Calculated properties

CH3N(C)CH2C adsorbed on Al/Co-terminated CoAl(110)
functional: optB88-vdW//rev-vdW-DF2
remark: the same calculation in rev-vdW-DF2 missed its lab check
E_form (ref. CH4(g), NH3(g), H2(g)): 3.94 eV

F on O's site in amorphous InGaZnO4 of low density (4.75 g/cm³), at an O site originally bonded to Ga at 1.83 Å, Ga at 1.85 Å, Zn at 1.90 Å, Fermi level at the conduction band minimum, against ½F2 and ½O2
functional: HSE06 hybrid DFT
remark: a learned potential made the glass; not checked against measurements; one site in one model
defect formation energy E^f[X^q] for q = +1: -0.53 eV
defect formation energy E^f[X^q] for q = -1: 0.23 eV

Al(C2H5)3I(ads) on Al3Ti(110) with Al termination
functional: RPBE//rev-vdW-DF2
remark: the same calculation in rev-vdW-DF2 missed its lab check
formation energy ΔEf with respect to solid aluminum and gaseous CH4, HI and H2: 3.87 eV

Al(iPr-amd)(CH3) adsorbed on Co(0001), iPr-amd: N,N'-diisopropylacetamidinate
functional: r2SCAN+rVV10//rev-vdW-DF2
remark: the same calculation in rev-vdW-DF2 missed its lab check
formation energy ΔEf with respect to solid aluminum and gaseous CH4, NH3 and H2: 5.31 eV

interstitial F in amorphous In-Ga-Zn-O with an In:Ga:Zn atomic ratio of 2:1:2, at a site where it rests at charge -1 as a fluoride ion, with F bonded to Ga at 2.09 Å, Zn at 2.10 Å, In at 2.35 Å, Fermi level at the conduction band minimum, against ½F2
functional: HISS
remark: a learned potential made the glass; not checked against measurements; one site in one model
defect formation energy E^f[X^q] for q = -1: -3.24 eV

CCC(C)O on Mo(110)
functional: RPBE//rev-vdW-DF2
remark: the same calculation in rev-vdW-DF2 missed its lab check
E_form (ref. CH4(g), H2O(g), H2(g)): 5.99 eV

Mo2N(001) slab (β phase, Mo/N termination) with Mo(NH2)Cl2 adsorbed
functional: rev-vdW-DF2
remark: this method missed its lab check; some starts fell apart, so it may be short-lived
formation energy ΔEf with respect to solid molybdenum and gaseous HCl, NH3 and H2: -3.84 eV

SiH(ads) on Mo5Si3(110) with Si termination
functional: optB88-vdW//rev-vdW-DF2
remark: the same calculation in rev-vdW-DF2 missed its lab check
E_f (vs. SiH4(g), H2(g)): -0.45 eV